First-principles data

## ZrTa$_5$C$_6$ (space group #164), ε_[11-20] = +2%, uniaxial
PBEsol results
DOS within ~0.4 eV of E$_F$: 0.299 states/eV per atom
E$_{strain}$: 6.764 meV per atom
uniaxial tensile stress (negative in compression): 9.579 GPa

## Co6MnO8 (space group Fm-3m)
PBE results
remark: not the ground state
total magnetic moment per atom: 1.31 μ_B/atom

## Sc$_3$PbC (space group #221)
WC results
bulk modulus B: 105 GPa

## TiRhCu2Al8 (space group P422)
SevenNet-0 (machine-learned potential) results
remark: doubtful: it relaxed to a cell whose proportions differ from the given one's by over 8%
formation enthalpy: -0.35 eV per atom

## MgGeO$_2$ (space group #8)
rev-vdW-DF2 results
formation enthalpy: -1.96 eV per atom

## Ca2TiNbO6 (space group P4/mmm)
PBE results
volume: 12.4 Å³ per atom

## Co$_{10}$B$_4$CTe (space group #97), (001) biaxial strain, ε = -1%
MACE-MPA-0 (machine-learned potential) results
E$_{strain}$: 2.090 meV per atom
mean in-plane stress (negative in compression): -3.635 GPa

## GaAl$_2$As$_3$ (space group #156), (11-20) biaxial strain, ε = +2%
r2SCAN results
lattice constant a: 4.063 Å
c: 20.04 Å
density: 4.102 g/cm³
average distance from each atom to its closest neighbor: 2.469 Å
shortest Ga–neighbor distance in the first coordination shell: 2.471 Å
maximum first-shell Ga–neighbour separation r$_{max}$: 2.499 Å

## CsCl-type TiRu, (110) biaxial strain, ε = +1.6%
SevenNet-l3i5 (machine-learned potential) results
remark: without LO-TO splitting
highest-frequency Γ mode without LO–TO splitting: 163 cm⁻¹

## ordered Si$_{3.5}$Ge$_{1.5}$C$_2$ (space group #44), (001) biaxial strain, ε = -3.6%
PBEsol results
lattice constant a: 3.072 Å
cell parameter along the b axis: 24.19 Å
c: 4.998 Å
density: 4.136 g/cm³
average distance from each atom to its closest neighbor: 1.981 Å
shortest C–neighbor distance in the first coordination shell: 1.875 Å

## ordered In$_{0.5}$Al$_{0.5}$Sb (space group #156), (0001) biaxial strain, ε = -0.5%
PBEsol results
out-of-plane strain normal to (0001): 0.296 %

## WMoO$_2$S$_2$ (space group #187)
vdW-DF2 results
lowest optical-branch frequency at the BZ center (negative for an imaginary mode): 16.83 cm⁻¹